First-principles data

Within PET-OMat-S (machine-learned potential), ordered Ga₀.₅In₀.₅P in P3m1 is found to have a formation energy of -0.3 eV per atom.
Within PBE, ordered Hf₀.₂₅Zr₀.₇₅N in Pm3̄m (remark: doubtful: it includes the strain energy of another functional's geometry) is found to have a formation energy of -1.8 eV per atom.
ordered Na₀.₅Li₀.₅NbO₃ in R3 was studied in PBE, where its formation energy equals -2.5 eV per atom.
Within r2SCAN, CdK₄Sb₂ in R3̄m is found to have a formation energy of -0.6 eV per atom.